DFT results

Q: What does r2SCAN give for the scandium aluminum gallium oxide Sc6AlGaO2 (space group Fmmm) (uniaxially strained by -1.5% along [010])?
A: The d_max from Ga to its first coordination shell is 3.299 angstrom and the average lateral strain is 0.416 %.

Task: estimate the HSE06 result for Sc3InGaN5 (space group Imm2) (-3% biaxial strain in the (001) plane).
Answer: d_max from Ga to its first coordination shell 2.192 angstrom and perpendicular strain ε⊥ along the (001) normal 1.709 %

Task: estimate the r2SCAN result for Co5Ga6 intermetallic (space group Immm) (uniaxially strained by +1% along [100]).
Answer: d_max from Ga to its first coordination shell 2.962 angstrom and average lateral strain -0.251 %

Q: What does r2SCAN give for the copper gallium aluminum selenide Cu2GaAlSe4 (space group Aem2)?
A: The d_max from Ga to its first coordination shell is 2.498 angstrom.

Task: estimate the r2SCAN result for GaZnNO (space group Pca2_1) (uniaxially strained by -3% along [100]).
Answer: d_max from Ga to its first coordination shell 1.929 angstrom and average lateral strain 0.902 %

Q: What does r2SCAN give for GaInB2As4 (space group Cm) (at 5 GPa)?
A: The d_max from Ga to its first coordination shell is 2.469 angstrom and the volumetric strain is -4.843 %.

Task: estimate the r2SCAN result for Ga5In3Sb5As3 (space group Pmm2) (+1% (100) biaxial strain).
Answer: d_max from Ga to its first coordination shell 2.673 angstrom and perpendicular strain ε⊥ along the (100) normal -0.564 %

Q: What does r2SCAN give for the gallium scandium nitride GaSc2N3 (space group Cmcm) (+1.5% (100) biaxial strain)?
A: The d_max from Ga to its first coordination shell is 2.288 angstrom and the perpendicular strain ε⊥ along the (100) normal is -1.521 %.

Task: estimate the r2SCAN result for InGaSTe (space group Ima2) (at 1.5 GPa).
Answer: d_max from Ga to its first coordination shell 3.395 angstrom and volumetric strain -6.551 %

Q: What does HSE06 give for RuGa2 (space group Fddd) (-0.5% biaxial strain in the (001) plane)?
A: The d_max from Ga to its first coordination shell is 2.760 angstrom and the perpendicular strain ε⊥ along the (001) normal is 0.322 %.

Q: What does r2SCAN give for Ga6AsP5 (space group C222) (uniaxially strained by -1.6% along [010])?
A: The d_max from Ga to its first coordination shell is 2.422 angstrom and the average lateral strain is 0.488 %.

Q: What does HSE06+D3 give for AlGaTe2 (space group Cm) (+1.5% biaxial strain in the (001) plane)?
A: The d_max from Ga to its first coordination shell is 2.720 angstrom and the perpendicular strain ε⊥ along the (001) normal is -0.993 %.

Task: estimate the HSE06+D3 result for Ga3InTe2Se2 (space group Cm) (uniaxially strained by -1% along [010]).
Answer: d_max from Ga to its first coordination shell 2.622 angstrom and average lateral strain 0.115 %

Q: What does r2SCAN give for the silver cadmium gallium selenide AgCd2GaSe4 (space group Cm) (+2% (010) biaxial strain)?
A: The d_max from Ga to its first coordination shell is 2.540 angstrom and the perpendicular strain ε⊥ along the (010) normal is -1.982 %.

Task: estimate the r2SCAN result for Sn2Ga6Cu3Ca3Si (space group C2) (at 9 GPa).
Answer: d_max from Ga to its first coordination shell 2.638 angstrom and volumetric strain -9.902 %

Task: estimate the r2SCAN result for the yttrium manganese gallium boride Y2Mn2Ga2B (space group C2/m) (-0.5% (100) biaxial strain).
Answer: d_max from Ga to its first coordination shell 2.592 angstrom and perpendicular strain ε⊥ along the (100) normal 0.352 %

Q: What does r2SCAN give for Ca2Al3Ga5 intermetallic (space group Amm2) (+3% (010) biaxial strain)?
A: The d_max from Ga to its first coordination shell is 2.647 angstrom and the perpendicular strain ε⊥ along the (010) normal is -2.109 %.

Task: estimate the PBEsol result for Co3GaAl2In intermetallic (space group C2/m) (-3% (001) biaxial strain).
Answer: d_max from Ga to its first coordination shell 2.455 angstrom and perpendicular strain ε⊥ along the (001) normal 2.050 %

Task: estimate the r2SCAN result for In5GaP4Sb2 (space group Cm) (+0.8% biaxial strain in the (001) plane).
Answer: d_max from Ga to its first coordination shell 2.644 angstrom and perpendicular strain ε⊥ along the (001) normal -0.660 %

Q: What does r2SCAN give for LaZn2GaAl intermetallic (space group Imm2) (at 4 GPa)?
A: The d_max from Ga to its first coordination shell is 2.570 angstrom and the volumetric strain is -4.431 %.

Task: estimate the r2SCAN result for Ni3Cu2Ga intermetallic (space group Cmmm) (uniaxially strained by +3% along [001]).
Answer: d_max from Ga to its first coordination shell 2.578 angstrom and average lateral strain -1.297 %

Task: estimate the PBEsol result for Mn3Ir4Ga intermetallic (space group Pmmm) (-1.6% (001) biaxial strain) (remark: doubtful).
Answer: d_max from Ga to its first coordination shell 2.771 angstrom and perpendicular strain ε⊥ along the (001) normal 1.495 %

Q: What does r2SCAN+D3(BJ) give for C2H12Ga2N2 (space group P2_1/c) (at 4 GPa)?
A: The d_max from Ga to its first coordination shell is 1.568 angstrom and the volumetric strain is -18.15 %.

Task: estimate the r2SCAN result for Al3Ga3N5P (space group Pmm2) (uniaxially strained by -1% along [010]).
Answer: d_max from Ga to its first coordination shell 1.984 angstrom and average lateral strain 0.288 %